crystal	symmetry	case	theory	remark	isotropic component of the aluminum-27 hyperfine interaction [MHz]	b(²⁷Al) = (A_∥ − A_iso)/2 [MHz]
α-Al2O3	R-3c	Ir on Al's site, charge -3, spin 1/2, about C1 symmetry, nucleus: Al with 6 O at 1.89 to 2.08 Å, 2.56 Å from the atom with the most spin	r2SCAN on HSE06 geometries	this charge is never the stable one; the isotropic part lacks core polarization	27.3	4.35
w-AlN	-	Sc_Al-Si_Al pair, charge 0, spin 1/2, about C1 symmetry, nucleus: Al with 4 N at 1.87 to 1.90 Å, 5.32 Å from the atom with the most spin	r2SCAN on HSE06 geometries	the isotropic part lacks core polarization	36.6	1.25